First-principles data

Task: estimate the r2SCAN+rVV10 result for tetragonal (P4mm) BaTiO₃(001) sandwiched between short-circuited Ir(001) electrodes (17 cation planes thick, ending in TiO2, fcc Ir strained to fit the film, abrupt single-domain model, planes counted from the interface that the polarization points away from) (remark: not checked against measurements).
Answer: out-of-plane polar offset Δz(cation–anion) at cation plane 7 0.09 angstrom, out-of-plane polar offset Δz(cation–anion) at cation plane 8 0.07 angstrom, out-of-plane polar offset Δz(cation–anion) at cation plane 9 0.09 angstrom, out-of-plane polar offset Δz(cation–anion) at cation plane 10 0.07 angstrom, out-of-plane polar offset Δz(cation–anion) at cation plane 11 0.09 angstrom and out-of-plane polar offset Δz(cation–anion) at cation plane 12 0.07 angstrom

Task: estimate the r2SCAN+rVV10 result for a short-circuited Pt(111)/wurtzite Al₀.₆₇Sc₀.₃₃N(0001)/Pt(111) capacitor (8 cation planes thick, ordered alloy with zigzag chains of the rarer cation, fcc Pt strained to fit the film, abrupt single-domain model, with 1/3 H added for each outermost cation at its top interface, polarized toward the top interface, planes counted from the interface that the polarization points away from) (remark: not checked against measurements).
Answer: out-of-plane polar offset Δz(cation–anion) at cation plane 7 0.50 angstrom and out-of-plane polar offset Δz(cation–anion) at cation plane 8 0.56 angstrom

Q: What does r2SCAN+rVV10 give for a shorted capacitor of wurtzite Al0.67Sc0.33N (0001) between Al-ended IrAl(001) electrodes (8 cation planes thick, ordered alloy with zigzag chains of the rarer cation, CsCl-type IrAl strained to fit the film, abrupt single-domain model, planes counted from the interface that the polarization points away from) (remark: not checked against measurements; the electrode is strained by up to 5.7%)?
A: The out-of-plane polar offset Δz(cation–anion) at cation plane 7 is 0.53 angstrom and the out-of-plane polar offset Δz(cation–anion) at cation plane 8 is 0.57 angstrom.

Task: estimate the r2SCAN+rVV10 result for tetragonal (P4mm) PbTiO₃(001) sandwiched between short-circuited Pt(001) electrodes (21 cation planes thick, ending in PbO, fcc Pt strained to fit the film, abrupt single-domain model, planes counted from the interface that the polarization points away from) (remark: not checked against measurements).
Answer: out-of-plane polar offset Δz(cation–anion) at cation plane 7 0.46 angstrom, out-of-plane polar offset Δz(cation–anion) at cation plane 8 0.33 angstrom, out-of-plane polar offset Δz(cation–anion) at cation plane 9 0.45 angstrom, out-of-plane polar offset Δz(cation–anion) at cation plane 10 0.33 angstrom, out-of-plane polar offset Δz(cation–anion) at cation plane 11 0.45 angstrom and out-of-plane polar offset Δz(cation–anion) at cation plane 12 0.33 angstrom

Q: What does r2SCAN+rVV10 give for a short-circuited thin-film capacitor of (001)-oriented P4mm PbTiO₃ contacted by the VO₂ planes of two SrVO₃(001) electrodes (17 cation planes thick, ending in PbO, cubic perovskite SrVO3 strained to fit the film, abrupt single-domain model, planes counted from the interface that the polarization points away from) (remark: not checked against measurements)?
A: The out-of-plane polar offset Δz(cation–anion) at cation plane 7 is 0.35 angstrom, the out-of-plane polar offset Δz(cation–anion) at cation plane 8 is 0.27 angstrom, the out-of-plane polar offset Δz(cation–anion) at cation plane 9 is 0.35 angstrom, the out-of-plane polar offset Δz(cation–anion) at cation plane 10 is 0.27 angstrom, the out-of-plane polar offset Δz(cation–anion) at cation plane 11 is 0.35 angstrom and the out-of-plane polar offset Δz(cation–anion) at cation plane 12 is 0.27 angstrom.

Task: estimate the r2SCAN+rVV10 result for a short-circuited Ag(110)/wurtzite AlN(0001)/Ag(110) capacitor (8 cation planes thick, fcc Ag strained to fit the film, abrupt single-domain model, planes counted from the interface that the polarization points away from) (remark: not checked against measurements; the electrode is strained by up to 7.0%; an electrode reconstructed).
Answer: out-of-plane polar offset Δz(cation–anion) at cation plane 7 0.57 angstrom and out-of-plane polar offset Δz(cation–anion) at cation plane 8 0.60 angstrom

Q: What does r2SCAN+rVV10 give for a shorted thin-film capacitor of wurtzite-structured Al₀.₆₇Sc₀.₃₃N(0001) with Si-terminated NiSi₂(111) as top and bottom electrodes (8 cation planes thick, ordered alloy with zigzag chains of the rarer cation, fluorite-type NiSi2 strained to fit the film, abrupt single-domain model, planes counted from the interface that the polarization points away from) (remark: not checked against measurements)?
A: The out-of-plane polar offset Δz(cation–anion) at cation plane 7 is 0.50 angstrom and the out-of-plane polar offset Δz(cation–anion) at cation plane 8 is 0.55 angstrom.

Q: What does r2SCAN+rVV10 give for a wurtzite Al₀.₇₅Sc₀.₂₅N(0001) capacitor with Hf(0001) electrodes under short-circuit boundary conditions (8 cation planes thick, ordered alloy with zigzag chains of the rarer cation, hcp Hf strained to fit the film, single domain, planes counted from the interface that the polarization points away from) (remark: not checked against measurements; an interface reacted)?
A: The out-of-plane polar offset Δz(cation–anion) at cation plane 7 is 0.57 angstrom and the out-of-plane polar offset Δz(cation–anion) at cation plane 8 is 0.57 angstrom.

Task: estimate the r2SCAN+rVV10 result for a tetragonal P4mm KNbO₃(001) slab between two Ni-terminated NiAl(001) contacts held at the same potential (17 cation planes thick, ending in NbO2, CsCl-type NiAl strained to fit the film, abrupt single-domain model, planes counted from the interface that the polarization points away from) (remark: not checked against measurements).
Answer: out-of-plane polar offset Δz(cation–anion) at cation plane 7 0.13 angstrom, out-of-plane polar offset Δz(cation–anion) at cation plane 8 0.08 angstrom, out-of-plane polar offset Δz(cation–anion) at cation plane 9 0.13 angstrom, out-of-plane polar offset Δz(cation–anion) at cation plane 10 0.08 angstrom, out-of-plane polar offset Δz(cation–anion) at cation plane 11 0.12 angstrom and out-of-plane polar offset Δz(cation–anion) at cation plane 12 0.07 angstrom

Q: What does r2SCAN+rVV10 give for a shorted capacitor of tetragonal (P4mm) BaTiO3 (001) between Ni-ended NiAl(001) electrodes (16 cation planes thick, ending in TiO2 below and BaO above, CsCl-type NiAl strained to fit the film, abrupt single-domain model, polarized toward the top interface, reached by spontaneous reversal from the opposite polarity, planes counted from the interface that the polarization points away from) (remark: not checked against measurements)?
A: The out-of-plane polar offset Δz(cation–anion) at cation plane 7 is 0.14 angstrom, the out-of-plane polar offset Δz(cation–anion) at cation plane 8 is 0.12 angstrom, the out-of-plane polar offset Δz(cation–anion) at cation plane 9 is 0.14 angstrom, the out-of-plane polar offset Δz(cation–anion) at cation plane 10 is 0.12 angstrom, the out-of-plane polar offset Δz(cation–anion) at cation plane 11 is 0.14 angstrom and the out-of-plane polar offset Δz(cation–anion) at cation plane 12 is 0.12 angstrom.

Q: What does r2SCAN+rVV10 give for a shorted capacitor of tetragonal (P4mm) BaTiO3 (001) between RuO2-ended SrRuO3(001) electrodes (17 cation planes thick, ending in BaO, cubic perovskite SrRuO3 strained to fit the film, abrupt single-domain model, with La in place of all the outermost cations at its top interface, polarized away from the top interface, reached by spontaneous reversal from the opposite polarity, planes counted from the interface that the polarization points away from) (remark: not checked against measurements)?
A: The out-of-plane polar offset Δz(cation–anion) at cation plane 7 is 0.11 angstrom, the out-of-plane polar offset Δz(cation–anion) at cation plane 8 is 0.13 angstrom, the out-of-plane polar offset Δz(cation–anion) at cation plane 9 is 0.11 angstrom, the out-of-plane polar offset Δz(cation–anion) at cation plane 10 is 0.13 angstrom, the out-of-plane polar offset Δz(cation–anion) at cation plane 11 is 0.11 angstrom and the out-of-plane polar offset Δz(cation–anion) at cation plane 12 is 0.13 angstrom.

Task: estimate the r2SCAN+rVV10 result for a short-circuited W(110)/wurtzite AlN(0001)/W(110) capacitor (8 cation planes thick, bcc W strained to fit the film, abrupt single-domain model, planes counted from the interface that the polarization points away from) (remark: not checked against measurements).
Answer: out-of-plane polar offset Δz(cation–anion) at cation plane 7 0.60 angstrom and out-of-plane polar offset Δz(cation–anion) at cation plane 8 0.64 angstrom

Q: What does r2SCAN+rVV10 give for a shorted capacitor of tetragonal (P4mm) BaTiO3 (001) between TiN(001) electrodes (17 cation planes thick, ending in TiO2, rock-salt TiN strained to fit the film, abrupt single-domain model, planes counted from the interface that the polarization points away from) (remark: not checked against measurements; the electrode is strained by up to 6.1%)?
A: The out-of-plane polar offset Δz(cation–anion) at cation plane 7 is 0.12 angstrom, the out-of-plane polar offset Δz(cation–anion) at cation plane 8 is 0.10 angstrom, the out-of-plane polar offset Δz(cation–anion) at cation plane 9 is 0.12 angstrom, the out-of-plane polar offset Δz(cation–anion) at cation plane 10 is 0.09 angstrom, the out-of-plane polar offset Δz(cation–anion) at cation plane 11 is 0.11 angstrom and the out-of-plane polar offset Δz(cation–anion) at cation plane 12 is 0.08 angstrom.

Q: What does r2SCAN+rVV10 give for a short-circuited thin-film capacitor of (001)-oriented P4mm KNbO₃ contacted by the IrO₂ planes of two SrIrO₃(001) electrodes (17 cation planes thick, ending in KO, cubic perovskite SrIrO3 strained to fit the film, abrupt single-domain model, planes counted from the interface that the polarization points away from) (remark: not checked against measurements)?
A: The out-of-plane polar offset Δz(cation–anion) at cation plane 7 is 0.05 angstrom, the out-of-plane polar offset Δz(cation–anion) at cation plane 8 is 0.08 angstrom, the out-of-plane polar offset Δz(cation–anion) at cation plane 9 is 0.05 angstrom, the out-of-plane polar offset Δz(cation–anion) at cation plane 10 is 0.08 angstrom, the out-of-plane polar offset Δz(cation–anion) at cation plane 11 is 0.04 angstrom and the out-of-plane polar offset Δz(cation–anion) at cation plane 12 is 0.09 angstrom.

Task: estimate the r2SCAN+rVV10 result for a short-circuited Al(111)/wurtzite Al₀.₆₇Sc₀.₃₃N(0001)/Al(111) capacitor (8 cation planes thick, ordered alloy with zigzag chains of the rarer cation, fcc Al strained to fit the film, abrupt single-domain model, with 1/3 F added for each outermost cation at its top interface, polarized away from the top interface, planes counted from the interface that the polarization points away from) (remark: not checked against measurements; an electrode reconstructed).
Answer: out-of-plane polar offset Δz(cation–anion) at cation plane 7 0.47 angstrom and out-of-plane polar offset Δz(cation–anion) at cation plane 8 0.52 angstrom

Task: estimate the r2SCAN+rVV10 result for a shorted capacitor of wurtzite Al0.67Sc0.33N (0001) between Si-ended CoSi2(111) electrodes (8 cation planes thick, ordered alloy with zigzag chains of the rarer cation, fluorite-type CoSi2 strained to fit the film, abrupt single-domain model, polarized from bottom to top, with one N moved from the film's outermost layer into the electrode at the top interface, one per 83 Å², neutral cell, planes counted from the interface that the polarization points away from) (remark: not checked against measurements; an electrode reconstructed).
Answer: out-of-plane polar offset Δz(cation–anion) at cation plane 7 0.50 angstrom and out-of-plane polar offset Δz(cation–anion) at cation plane 8 0.59 angstrom

Task: estimate the r2SCAN+rVV10 result for a shorted MIM structure of (001)-oriented P4mm BaTiO₃ with (110)-oriented, oxygen-terminated RuO₂ plates (11 cation planes thick, ending in TiO2, rutile RuO2 strained to fit the film, abrupt single-domain model, planes counted from the interface that the polarization points away from) (remark: not checked against measurements).
Answer: out-of-plane polar offset Δz(cation–anion) at cation plane 7 0.08 angstrom, out-of-plane polar offset Δz(cation–anion) at cation plane 8 0.06 angstrom, out-of-plane polar offset Δz(cation–anion) at cation plane 9 0.08 angstrom, out-of-plane polar offset Δz(cation–anion) at cation plane 10 0.05 angstrom and out-of-plane polar offset Δz(cation–anion) at cation plane 11 0.02 angstrom

Q: What does r2SCAN+rVV10 give for a shorted GaN thin-film capacitor (wurtzite structure, (0001) orientation) with ZrB₂(0001) electrodes terminated by boron (8 cation planes thick, AlB2-type ZrB2 strained to fit the film, abrupt single-domain model, planes counted from the interface that the polarization points away from) (remark: not checked against measurements)?
A: The out-of-plane polar offset Δz(cation–anion) at cation plane 7 is 0.66 angstrom and the out-of-plane polar offset Δz(cation–anion) at cation plane 8 is 0.68 angstrom.

Q: What does r2SCAN+rVV10 give for a tetragonal P4mm BaTiO₃(001) slab between two Ru-terminated RuAl(001) contacts held at the same potential (17 cation planes thick, ending in TiO2, CsCl-type RuAl strained to fit the film, abrupt single-domain model, planes counted from the interface that the polarization points away from) (remark: not checked against measurements; the electrode is strained by up to 5.9%)?
A: The out-of-plane polar offset Δz(cation–anion) at cation plane 7 is 0.11 angstrom, the out-of-plane polar offset Δz(cation–anion) at cation plane 8 is 0.09 angstrom, the out-of-plane polar offset Δz(cation–anion) at cation plane 9 is 0.11 angstrom, the out-of-plane polar offset Δz(cation–anion) at cation plane 10 is 0.09 angstrom, the out-of-plane polar offset Δz(cation–anion) at cation plane 11 is 0.11 angstrom and the out-of-plane polar offset Δz(cation–anion) at cation plane 12 is 0.09 angstrom.

Task: estimate the r2SCAN+rVV10 result for a short-circuited Ir(111)/wurtzite AlN(0001)/Ir(111) capacitor (8 cation planes thick, fcc Ir strained to fit the film, abrupt single-domain model, planes counted from the interface that the polarization points away from) (remark: not checked against measurements).
Answer: out-of-plane polar offset Δz(cation–anion) at cation plane 7 0.59 angstrom and out-of-plane polar offset Δz(cation–anion) at cation plane 8 0.63 angstrom

Task: estimate the r2SCAN+rVV10 result for a shorted capacitor of wurtzite Al0.67Sc0.33N (0001) on Pt(111) and under Al(111) (8 cation planes thick, ordered alloy with zigzag chains of the rarer cation, fcc Pt and fcc Al strained to fit the film, abrupt single-domain model, polarized toward the top interface, planes counted from the interface that the polarization points away from) (remark: not checked against measurements).
Answer: out-of-plane polar offset Δz(cation–anion) at cation plane 7 0.47 angstrom and out-of-plane polar offset Δz(cation–anion) at cation plane 8 0.51 angstrom

Task: estimate the r2SCAN+rVV10 result for a short-circuited thin-film capacitor of (001)-oriented P4mm PbTiO₃ contacted by the RuO₂ planes of two SrRuO₃(001) electrodes (25 cation planes thick, ending in PbO, cubic perovskite SrRuO3 strained to fit the film, abrupt single-domain model, planes counted from the interface that the polarization points away from) (remark: not checked against measurements).
Answer: out-of-plane polar offset Δz(cation–anion) at cation plane 7 0.37 angstrom, out-of-plane polar offset Δz(cation–anion) at cation plane 8 0.28 angstrom, out-of-plane polar offset Δz(cation–anion) at cation plane 9 0.37 angstrom, out-of-plane polar offset Δz(cation–anion) at cation plane 10 0.28 angstrom, out-of-plane polar offset Δz(cation–anion) at cation plane 11 0.37 angstrom and out-of-plane polar offset Δz(cation–anion) at cation plane 12 0.28 angstrom

Q: What does r2SCAN+rVV10 give for a shorted capacitor of wurtzite Ga0.67Sc0.33N (0001) between N-ended TiN(111) electrodes (8 cation planes thick, ordered alloy with zigzag chains of the rarer cation, rock-salt TiN strained to fit the film, abrupt single-domain model, planes counted from the interface that the polarization points away from) (remark: not checked against measurements)?
A: The out-of-plane polar offset Δz(cation–anion) at cation plane 7 is 0.56 angstrom and the out-of-plane polar offset Δz(cation–anion) at cation plane 8 is 0.62 angstrom.

Task: estimate the r2SCAN+rVV10 result for tetragonal (P4mm) PbTiO₃(001) sandwiched between short-circuited V(001) electrodes (16 cation planes thick, ending in TiO2 below and PbO above, bcc V strained to fit the film, abrupt single-domain model, polarized away from the top interface, planes counted from the interface that the polarization points away from) (remark: not checked against measurements; the electrode is strained by up to 7.9%).
Answer: out-of-plane polar offset Δz(cation–anion) at cation plane 7 0.45 angstrom, out-of-plane polar offset Δz(cation–anion) at cation plane 8 0.32 angstrom, out-of-plane polar offset Δz(cation–anion) at cation plane 9 0.43 angstrom, out-of-plane polar offset Δz(cation–anion) at cation plane 10 0.31 angstrom, out-of-plane polar offset Δz(cation–anion) at cation plane 11 0.41 angstrom and out-of-plane polar offset Δz(cation–anion) at cation plane 12 0.29 angstrom